## Ba2Ga7Ge [P-4m2]
r2SCAN meta-GGA results
shear modulus of elasticity: 35.3 GPa
modulus of elasticity: 87.0 GPa
Poisson's ratio ν: 0.23
density: 6.16 g cm⁻³
hydrostatic bulk modulus: 54.4 GPa
universal anisotropy factor A_U: 0.70

## Rh2PdPt6 [No. 12]
r2SCAN meta-GGA results
magnetization M: 0.00 μ_B/atom